Computed values

- sapphire (Al₂O₃), C dopant on an O site adjacent to a Zr dopant on an Al site, charge 0, spin 1/2, about C1 symmetry, nucleus: C with 3 Al at 1.92 to 2.01 Å and 1 Zr at 2.04 Å, part of the defect and with the most spin: r2SCAN on HSE06 geometries (remark: in a test radical the isotropic part was over 25% off the all-electron value) ¹³C Fermi contact term a 104 MHz, b(¹³C) (where A∥ = a + 2b) 66.4 MHz
- gas-phase ion-pair formation e⁻ + NbPhCl4 → NbCl4⁻ + Ph⁺ + e⁻: r2SCAN-D4//ωB97X-D3(BJ) (remark: not checked against measurements) thermochemical reaction threshold ΔE(0 K) 7.90 eV
- monoclinic HfO2 (space group P21/c), F on O's site next to Zr on Hf's site, charge 0, spin 1/2, on the O site with 3 Hf at a mean 2.08 Å, about C1 symmetry, nucleus: Hf with 7 O at 2.05 to 2.25 Å, 3.36 Å from the atom with the most spin: r2SCAN on HSE06 geometries net spin within the atom's Voronoi cell 0.027 electrons
- W, diffusion of the Pd_W-V_W complex, path: the lowest for long-range travel: DFT-PBEsol (remark: this method missed its lab check) activation energy for migration under hydrostatic strain, volume change -1.5% 1.723 eV, activation energy for migration under hydrostatic strain, volume change +1.5% 1.673 eV, minimum hopping barrier among orientations at ε_biaxial = -2% in the (110) plane 1.587 eV, minimum hopping barrier among orientations at ε_biaxial = +2% in the (110) plane 1.541 eV, lowest migration barrier over all orientations with uniaxial stress along [100] giving -1% strain 1.699 eV, lowest migration barrier over all orientations with uniaxial stress along [100] giving +1% strain 1.685 eV